Simulation summary

formula, case, theory, remark, largest free energy barrier at 25 °C measured from the reactants or any preceding minimum [kJ mol⁻¹], log10 of the pseudo-first-order Eyring rate constant per bond in s⁻¹ at 25 °C and 1 mol/L etchant
cleavage of the Si–O bond by HF in water for the SiF3-OSi(OSiH3)3 cluster model of SiO2, "associative pathway, 3 additional explicit waters, etchant concentration 1 mol/L", PBE0-D3(BJ)/SMD//B3LYP-D4, this method missed its lab check, 34.8, 6.7
"SiHF-Si + HF reaction in water (Si–Si cleavage, (100)-like edge of the H-capped Si10 cage)", "associative pathway, 3 additional explicit waters, etchant concentration 1 mol/L", ωB97M-V/C-PCM//B3LYP-D4, "this method missed its lab check; B3LYP-D4 and ωB97M-V disagree, so the saddle may be misplaced", 95.6, -4.0